## CsRb3Cl3I (No. 221), Te incorporated on the I sublattice, substitution level 1/4
DFT (PBE) results
substitutional energy: 2.72 eV

## Sn2Si3C5 (No. 156), N incorporated on the C sublattice (site 5 of 5), substitution level 1/15
PET-OMat-S (machine-learned potential) results
substitutional energy: -0.57 eV